DFT results

Within DFT (r2SCAN), AlFe3Sc2 (P6_3/mmc) is found to have a lattice constant a of 5.076 Å and a lattice constant c of 8.231 Å.

Within HSEsol, HgAl5Nb6Hf3 (Amm2) (pair arrangement: intermediate) (remark: doubtful: it includes the strain energy of another functional's geometry) is found to have a pair interaction energy (negative = attractive) of -0.241 eV.

Bi substituting for Si in chalcopyrite ZnSiP2 (I-42d) (1 in 8) was studied in TM (remark: doubtful), where its net magnetic moment of the simulation cell (spin only) equals 0.106 Bohr magnetons and its largest atomic spin magnetic moment equals 0.009 Bohr magnetons.

In6Ni4La(001) surface (I-42m) (film 4.7 angstroms in thickness) was studied in HISS, where its mean density of states in a window of roughly ±0.2 eV centred on E_F equals 0.344 states/eV per atom.

Within DFT (PBEsol), the (110) surface of TiAgCuAl (P4mm) (8.0 Å film) is found to have a specific surface energy of 1.7 J m-2.

Sc2CrC2 (C2/m) was studied in DFT (PBEsol), where its average volume per atom equals 13 Å³ per atom.

Pt3Co4Rh(010) surface (C2/m) (film 6.6 angstroms in thickness) was studied in WC, where its magnetic moment per atom equals 1.2 Bohr magnetons per atom.

Zirconium incorporated on the titanium sublattice (ZrTi) in InTi2S (R-3m) (on 1 of 14 sublattice sites) was studied in HISS, where its mean density of states in a window of roughly ±0.4 eV centred on E_F equals 0.552 states/eV per atom.

double perovskite AuAgCs2Cl6(100) surface (I4/mmm) (film 10.8 angstroms in thickness) was studied in DFT (r2SCAN), where its specific surface energy equals 0.2 J m-2.

Tellurium incorporated on the phosphorus sublattice (TeP) (4-fold site) in Cu2BaP2 (Cmme) (on 1 of 12 sublattice sites) was studied in vdW-DF2, where its mean density of states in a window of roughly ±0.4 eV centred on E_F equals 0.369 states/eV per atom.

Within WC, tin incorporated on the antimony sublattice (SnSb) in AlInPSb (Cc) (on 1 of 8 sublattice sites) (remark: doubtful) is found to have a net magnetic moment of the simulation cell (spin only) of 0.382 Bohr magnetons and a largest atomic spin magnetic moment of 0.103 Bohr magnetons.

Within DFT (r2SCAN), CuNiMg2(110) surface (Fm-3m) (film 8.7 angstroms in thickness) is found to have a specific surface energy of 1.2 J m-2.

Within optB86b-vdW, the (100) surface of SrBe2N2 (I4/mcm) (11.2 Å film) is found to have an IP of 4.9 eV.

PdSrSb (I4_1md) was studied in DFT (PBEsol), where its min. optical phonon freq. at Γ (imag. as negative) equals 62.17 cm^-1.

Within DFT (PBEsol), the (11-20) surface of GaBAs2 (P3m1) (14.6 Å film) is found to have a specific surface energy of 0.4 J m-2.

Strontium incorporated on the sodium sublattice (SrNa) (site 3 of 3) in NpNa5O6 (C2/m) (on 1 of 15 sublattice sites) was studied in DFT (PBEsol), where its net magnetic moment of the simulation cell (spin only) equals 1 Bohr magnetons and its largest atomic spin magnetic moment equals 0.332 Bohr magnetons.

RaAs2O6(11-20) surface (P-31m) (film 9.9 angstroms in thickness) was studied in HISS+SOC, where its theoretical smallest direct gap equals 5.817 eV.

Within SCAN, bcc metallic silver is found to have an optical reflectivity at a wavelength of 589 nm of 95.46 %, a refractive index at a wavelength of 589 nm of 0.110, a refractive index at a wavelength of 193 nm of 1.139 and an optical constant k at λ = 193 nm of 1.098. Experiment gives Ag (Fm-3m) a refractive index of 0.07 (at 650 nm, 298 K).

Within DFT (r2SCAN), Ga5N2P2Sb (R3m) is found to have a ΔH_f of -0.1 eV per atom.

Hf substituting for Ta (site 1 of 2) in Ta2WMoC4 (P3m1) (1 in 8) was studied in optB88-vdW, where its mean density of states in a window of roughly ±0.4 eV centred on E_F equals 0.507 states/eV per atom.

PdPtBa2(100) surface (P2_1/m) (film 17.1 angstroms in thickness) was studied in TM, where its theoretical bandgap equals 0.0 eV.

Within DFT (PBEsol), a (10-10) slab of Pt2Ir (thickness ≈ 12 Å, indexed as {211} in the underlying cubic cell, Ni substituted for the outermost Pt) is found to have a magnetic moment per atom of 0.2 Bohr magnetons per atom.

Within DFT (r2SCAN), copper incorporated on the mercury sublattice (CuHg) in Hg2RbF5 (Immm) (on 1 of 10 sublattice sites) is found to have a net magnetic moment of the simulation cell (spin only) of 1 Bohr magnetons and a largest atomic spin magnetic moment of 0.769 Bohr magnetons.

FrAg3S2 (P-3m1) was studied in hybrid DFT (HSE06), where its theoretical largest gap near E_F equals 3.006 eV and its theoretical energy separation between the highest filled and lowest empty states equals 3.006 eV.